First-principles data

CdHgTe2 (P-4m2), -1% uniaxial strain along [100]
functional: DFT-PBEsol
strain energy: 0.385 meV atom⁻¹
uniaxial stress (tension positive): -0.363 GPa